Computed values

Sb4O2S3 (space group P-1) by r²SCAN+rVV10 shifted to the HSE06 gap -> refractive index at 589 nm (at 27° from b) 3.05, refractive index at 589 nm (at 29° from a) 3.36, refractive index at 589 nm (at 36° from c) 3.96
Ba2Ta2O7 (space group No. 74) by r²SCAN shifted to the HSE06 gap -> refractive index at 589 nm (along a) 2.08, refractive index at 589 nm (along b) 2.11, refractive index at 589 nm (along c) 2.13
CaMgPuO6 (space group No. 163) by r²SCAN shifted to the HSE06 gap -> refractive index at 589 nm (across c) 2.39, refractive index at 589 nm (along c) 2.32
Ca3GeS4 (space group Pmm2) by r²SCAN shifted to the HSE06 gap -> refractive index at 589 nm (along a) 3.15, refractive index at 589 nm (along b) 2.66, refractive index at 589 nm (along c) 2.64
Cs4Na2BiP (space group P-6m2) by r²SCAN+rVV10 shifted to the HSE06 gap -> refractive index at 589 nm (across c) 3.06, refractive index at 589 nm (along c) 3.28
Li6NBr3 (space group P21/c) by r²SCAN shifted to the HSE06 gap -> refractive index at 589 nm (at 13° from a) 1.89, refractive index at 589 nm (along b) 1.90, refractive index at 589 nm (at 48° from c) 1.90
KBi(SO4)2 (space group No. 155) by r²SCAN shifted to the HSE06 gap -> refractive index at 589 nm (across c) 1.75, refractive index at 589 nm (along c) 1.79
Y2BiRuO8 (space group Cmmm) by r²SCAN shifted to the HSE06 gap -> refractive index at 589 nm (along a) 2.76, refractive index at 589 nm (along b) 2.29, refractive index at 589 nm (along c) 3.36
Sn2Cl3F (space group No. 12) by r²SCAN+rVV10 shifted to the HSE06 gap -> refractive index at 589 nm (at 13° from c) 2.13, refractive index at 589 nm (at 38° from a) 2.15, refractive index at 589 nm (along b) 2.18
MgCoCl4·8H2O (space group P-1) by r²SCAN+U+rVV10 shifted to the HSE06 gap -> refractive index at 589 nm (at 42° from a) 1.58, refractive index at 589 nm (at 32° from b) 1.60, refractive index at 589 nm (at 49° from a) 1.63
K4Tb3ErSe8 (space group No. 166) by r²SCAN+rVV10 shifted to the HSE06 gap -> refractive index at 589 nm (across c) 2.49, refractive index at 589 nm (along c) 2.31
Tl2TiBr5Cl (space group No. 107) by r²SCAN+rVV10 shifted to the HSE06 gap -> refractive index at 589 nm (across c) 2.48, refractive index at 589 nm (along c) 2.49